First-principles data

When a freestanding sheet of ordered Sn0.5Ge0.5SSe is calculated with revPBE, the electron affinity is 5.48 eV.
We ran GGA-PBE on ordered Sn0.75Si0.25C [P-43m, #215] (remark: without LO-TO splitting) and found that its top optical phonon is 672 cm⁻¹.
When ordered Ga1.5Al0.5BN3 [Cm, #8] is calculated with rSCAN, the calculated smallest direct gap is 3.231 eV.
We ran GGA-PBEsol on CuAlAs2P2 [C2] (-1.5% biaxial strain in the (001) plane) and found that its volume is 18.2 Å³ per atom.
We ran GGA-PBEsol on LiPtGa2 [Fm-3m, #225] and found that its bulk modulus is 119 GPa.
We ran GGA-PBE on LuAl3O6 [R3, #146] and found that its energy of formation is -3.03 eV per atom.
We ran PET-OMAD-S+D3(BJ) (machine-learned potential) on TaVO5 [Pmn2_1, #31] (+1.6% biaxial strain in the (010) plane) and found that its energy relative to the unstrained cell is 6.366 meV/atom and its mean in-plane stress, positive in tension is 4.895 GPa.
When TaMoS4 [P-6m2, #187] (-2.4% biaxial strain in the (0001) plane) is calculated with vdW-DF-cx, the density of states within about 0.2 eV of the Fermi level is 0.391 states/eV per atom.